{"compound": "SrAgAs", "space_group": "P63/mmc", "system": "(11-20) surface, 6.7 Å film", "method": "r2SCAN", "E_surf [J/m²]": 0.94}